Calculated properties

r2SCAN predicts that A15 Nb₃Si (r2SCAN-relaxed structure) (remark: the lattice has imaginary phonons at 295 K in one or more functionals) has an average Fermi velocity of 3.10 ×10⁵ m/s.
PBEsol on HSE06 geometries predicts that a S-on-O substitution in monoclinic HfO₂ (space group P2₁/c) (charge +1, spin 1/2, on the O site with 3 Hf at a mean 2.08 Å, about C1 symmetry, nucleus: O with 4 Hf at 2.16 to 2.28 Å, 2.82 Å from the atom with the most spin) (remark: this charge is never the stable one) has an isotropic ¹⁷O hyperfine constant A_iso of -14.6 MHz, an A_dip(¹⁷O) (A∥ = A_iso + 2A_dip) of -8.57 MHz, a ¹⁷O NQCC of -0.64 MHz and a Voronoi spin population of the atom of 0.058 electrons.
CCSD(T)//ωB97X-D3(BJ) predicts that the gas-phase DEA reaction SiH₂ClI + e⁻ → SiHClI⁻ + H (remark: not checked against measurements) has a thermodynamic threshold (T = 0 K) of 1.20 eV.
PBEsol predicts that AlN (wurtzite), B content 4.17% of cation sites ((0001) film, +1% epitaxial strain, one Al₄₆B₂N₄₈ SQS supercell, single-domain state) (remark: the same calculation in r2SCAN+rVV10 missed its lab check) has a piezoelectric charge constant d33,f of a clamped film, perpendicular to the film plane of 5.30 pm/V.
r²SCAN-D4//ωB97X-D3(BJ) gives the gas-phase ion-pair dissociation e⁻ + OsH₂ → OsH⁺ + H⁻ + e⁻ (remark: not checked against measurements) a thermodynamic threshold (T = 0 K) of 10.50 eV.
a collision-limit estimate on PBE0-D3(BJ) gives the gas-phase reaction Sn(vinyl)4 → Sn(vinyl)3 + vinyl (remark: not checked against measurements) a log₁₀ of the upper-bound high-pressure-limit rate coefficient in s⁻¹ at 200 °C of -14.7, a log₁₀ of the upper-bound high-pressure-limit rate coefficient in s⁻¹ at 300 °C of -8.8 and a log₁₀ of the upper-bound high-pressure-limit rate coefficient in s⁻¹ at 400 °C of -4.7.
PBEsol gives Mg at the Σ3 (112)[1-10] symmetric tilt grain boundary in fcc Al (one solute atom per 0.78 nm²) (remark: only its sign in r2SCAN was checked against measurements) a change in ideal work of separation per segregant atom, Rice-Wang thermodynamic model, segregant remaining at its as-fractured site (negative if embrittling) of 0.00 eV.
r²SCAN+rVV10 gives the etch step (*Si)2SnF2 + F2(g) → (*Si)SnF3 + *SiF (F2 breaking the Sn-Si back bond; once the site has reacted with 1 F2; Sn in place of the reacting Si atom) on Si(100)-(2×1), with one F on each dimer atom (1.18 nm² cell) (remark: not checked against measurements) a reaction energy from separated reactants to product of -6.56 eV.
RPBE gives interstitial O at the asymmetric 64° grain boundary (8 -9 1 12)/(3 2 -5 -18) in hcp Ru (site ranked 12 of 159 from the most stable by a learned potential, 0.8 solute atoms per nm²) (remark: not checked against measurements; the solute changed the boundary's structure) an impurity segregation energy from the most stable site in the ruthenium bulk (negative if the impurity is bound) of -1.93 eV.
r²SCAN+rVV10//rev-vdW-DF2 gives SiF2I adsorbed on Si-terminated Mo5Si3(110) (remark: the same calculation in rev-vdW-DF2 missed its lab check) an E_f (vs. HF(g), SiH₄(g), HI(g), H₂(g)) of -4.45 eV.
PBEsol on r²SCAN geometries predicts that vacancy-mediated migration of Ru in MoC (space group P6̄m2) (on the Mo sublattice, in a pair with one Mo vacancy) (remark: the same calculation in r2SCAN missed its lab check) has an activation energy of diffusion at a fixed vacancy concentration of 3.22 eV.
RPBE ΔSCF on r²SCAN+rVV10 geometries predicts that a surface Co atom (bonded to 7 Si, and to I of the adsorbate; 0.4 Å below the adsorbate-free surface's top heavy atom) beside intact adsorbed HI on adsorbate-free CoSi₂(111) cut to expose an intact Si-Co-Si sandwich layer (areal coverage of 0.91 per square nanometer) (remark: its lab check passed, but had no case like this; at best metastable, as a reacted form is lower) has a Co 2p3/2 binding energy shift relative to the substrate peak of -0.31 eV.
rev-vdW-DF2 gives MoO₂I₂* on B-precovered Mo(110), 23.2 B nm⁻² (surface cell area 1.12 nm²) a closest O(ads)–B(surf) contact of 1.38 Å, a longest Mo–I bond in the adsorbed species of 2.60 Å and a longest Mo–O bond in the adsorbed species of 1.84 Å.
r²SCAN-D4/SMD//B3LYP-D4 gives the aqueous Ge(GeH₃)₂(OH)-SiH₃ + OH⁻ reaction (Ge–Si cleavage, SiGe cluster model) (explicit solvation by 3 further H2O, 1 mol dm⁻³ etchant, by an associative mechanism) (remark: this method missed its lab check; the change with temperature is unreliable; ωB97M-V's barriers for Ge and SiGe are far above those from measured etch rates) a log10 of the Eyring rate constant per bond (s⁻¹) at 80 °C and 1 M etchant of -1.3.
optB88-vdW//r²SCAN+rVV10 gives a full inhibitor layer of pyrrole (bound by pyrrole → C4H4N* + ½ H2) on bare (100) face of TiN (A = 1.78 nm², θ = 3.9 molecules nm⁻²) (remark: r2SCAN+rVV10 missed its lab check on layers' densities and losses) a mean energy of reaction per molecule of -1.10 eV and a ΔE_rxn for re-adsorbing the most weakly bound molecule of -1.06 eV.
ωB97X-D3(BJ) gives gaseous VCp⁺ (quartet, cation of: (cyclopentadienyl)vanadium) a zero-point energy of 2.320 eV.
HSE06 predicts that Ge on Si's site next to P on Si's site in α-quartz SiO2 (space group P3221) (charge 0, spin 1/2, about C1 symmetry, nucleus: O with 1 P at 1.49 Å and 1 Ge at 2.12 Å, 2.12 Å from the atom with the most spin) (remark: this charge is never the stable one) has an isotropic ¹⁷O hyperfine constant A_iso of -176 MHz, an A_dip(¹⁷O) (A∥ = A_iso + 2A_dip) of -20.9 MHz, a ¹⁷O NQCC of -5.12 MHz, an asymmetry parameter of the electric-field-gradient (EFG) tensor of 0.56, a Voronoi spin population of the atom of 0.149 electrons and a l = 0 projected spin population in the atom's PAW sphere of 0.019 electrons.
PW6B95-D3(BJ)//ωB97X-D3(BJ) predicts that the reaction of MoCl₅ with CH₃OH to form Mo(CH₃O)Cl₄ and HCl in the gas phase (remark: the same calculation in ωB97M-V missed its lab check on activation energies) has a doublet TS enthalpy relative to isolated reactants (T = 298 K) of 2.0 kJ/mol.
HISS predicts that a Si dangling bond (backed by two Si and one O) with added CH3 near the interface of HfO2/SiO2 on Si(001) (at a depth of 0.6 Å in Si, measured from interface 1 between its upper (001) face and SiO₂) (remark: one site in one model; shallow levels aren't counted; a lower structure may be missing) has a charge state of lowest formation energy over the whole Si band gap of 0.00 e.
transition-state theory on HSE06-D3(BJ)//r²SCAN+rVV10 gives dicarbonyl(cyclopentadienyl)(ethyl)ruthenium adsorbed on a full inhibitor layer of acetylacetone (enol) (bound by Hacac + NH2* → C5H7O2* + NH3; 3.4 per nm²), less one molecule per cell, on amorphous Si₃N₄ with 4.3 NH₂ and 4.3 NH per 100 Å² of surface (lateral cell area 1.16 nm², under 10 Pa of gas) (remark: not checked against measurements; one patch of a glass that a learned potential made; the slab has a lower form; with estimated vibrations) a lg θeq for molecular adsorption at 250 °C, with no reactions considered of -7.3.
ωB97M-V//ωB97X-D3(BJ) predicts that gaseous RhF2 (name: rhodium difluoride) (remark: the doublet is spin-contaminated, so the true gap may differ much) has a relative electronic energy of the doublet state (quartet = 0) of 0.48 eV.
HSE06 on r²SCAN geometries gives an In atom (bonded to 5 O at 2.09 to 2.27 Å) in amorphous In-Ga oxide (In:Ga = 3:1) (defect-free, quenched sample 1) (remark: such values missed their lab check, which had only other elements; a learned potential made the glass) a ¹¹⁵In quadrupolar coupling constant C_Q of -188 MHz.
PBEsol (partly with r²SCAN force constants) + T-matrix predicts that a substitutional Li impurity in diamond (C) (charge state +1, 2 unpaired electrons, off-center Li) (remark: not checked against measurements; leaves out scattering by the defect's spin or reorientation; from a small supercell, whose images affect the defect strongly; rough, as a distortion around the defect is nearly unstable) has a resonance frequency for phonon scattering of 7.2 THz.
RPBE//rev-vdW-DF2 gives the dissociation of adsorbed cyclo[CH(SiCl)CHCHCHCH] into adsorbed Cp and SiCl on Si-terminated PtSi(011) (lattice parameters b < a < c) (remark: not checked against measurements) a reaction energy with each species adsorbed separately of 0.27 eV.
RPBE on rescaled rev-vdW-DF2 geometries gives Ge replacing one Rh atom at a depth of 0.8 Å in Si-terminated RhSi(011) (MnP structure) (c > a > b cell setting, Ge does not stay on the site when relaxed) (remark: the same calculation in rev-vdW-DF2 missed its lab check on pure metals; metastable, as the impurity lies lower away from the site; reference state: a whole plane shifted sideways, so it may depend on the slab's size; reference state: metastable, as a structure with a displaced host atom lies lower) a segregation energy relative to the equivalent site 3.3 Å below the surface (negative if this site is favored) of -0.84 eV.
PBEsol gives P42/nmc tetragonal HfO₂, Gd on 6.25% of cation sites, compensating O vacancies on 1.56% of O sites (epitaxially strained to the (001) plane of the polar phase at -2% biaxial strain, in its own lowest-energy orientation, single Hf₃₀Gd₂O₆₃ SQS) (remark: the same calculation in r2SCAN+rVV10 missed its lab check; functionals disagree widely) a one third of the trace of the static dielectric tensor at fixed strain of 42.0, an ε⊥ at constant strain (4-fold axis in-plane) of 48.6, an ε_min^S (static, smallest principal value) of 22.3, an intermediate principal value of the clamped static dielectric tensor of 41.4 and a highest principal static relative permittivity at constant strain of 62.2.
HSE06 gives the In vacancy in c-In₂O₃ (indium site having 6 oxygen neighbours, mean distance 2.19 Å, excess of spin-up over spin-down worth 2 μB at charge +1 and 1 μB at charge 0) (remark: the same atoms are lower as another defect; the carrier changes its orbital on the way; such barriers missed their lab check, and real ones can be far lower) a classical activation energy for electron capture at charge +1, from the CC diagram of 0.10 eV and a Marcus barrier for electron capture in charge state +1 of 0.17 eV.
transition-state theory on HSE06-D3(BJ)//r²SCAN+rVV10 predicts that isopropoxodimethylaluminium adsorbed on a full inhibitor layer of acetylacetone (enol) (bound by Hacac + OH* → C5H7O2* + H2O; 3.6 per nm²) on non-crystalline Al₂O₃ with 7.2 surface OH groups per square nanometer (1.11 nm² supercell) (remark: not checked against measurements; one patch of a glass that a learned potential made; the slab has a lower form; with estimated vibrations) has an Arrhenius desorption activation energy of the intact molecule at 250 °C of 1.53 eV, a log10 of the molecular desorption rate constant in s⁻¹ at 150 °C of 3.2, a log10 of the molecular desorption rate constant in s⁻¹ at 250 °C of 6.7 and a log10 of the molecular desorption rate constant in s⁻¹ at 350 °C of 9.1.
ωB97M-V/SMD//B3LYP-D4 predicts that the aqueous cleavage of the Si-F bond of Si(SiH3)3-F (a cluster model of silicon after a halogen's etch) by water (helped by F⁻) (explicit solvation by 3 further H2O, 1 mol dm⁻³ etchant, by an associative mechanism) (remark: this method missed its lab check; the change with temperature is unreliable) has a maximum Gibbs energy rise from the reactants or any on- or off-path minimum to a later transition state at 80 °C of 64.4 kJ/mol and a log10 of the Eyring rate constant per bond (s⁻¹) at 80 °C and 1 M etchant of 3.3.
ωB97M-V//ωB97X-D3(BJ) gives the gas-phase dissociative electron attachment e⁻ + SiMe3(CH2tBu) → SiMe3⁻ + CH2tBu (remark: not checked against measurements) a thermodynamic threshold (T = 0 K) of 2.94 eV.
r²SCAN + dilute-defect thermodynamics gives an Al-on-Pt antisite in PtAl₂ (space group Fm3̄m) (remark: not checked against measurements) an apparent activation energy of defect formation at 300 °C in the perfectly stoichiometric compound of 1.30 eV, an apparent defect formation energy at 300 °C, 0.2 at.% excess Al of -0.19 eV and an apparent defect formation energy at 300 °C, 0.2 at.% excess Pt of 2.05 eV.
LDA predicts that ZrO₂ (T phase, P42/nmc symmetry) (film constrained in plane to the (011) net of the polar phase, biaxially strained by -3%, in its own energetically favored orientation) (remark: not checked against measurements) has a mean electronic dielectric constant of 5.58.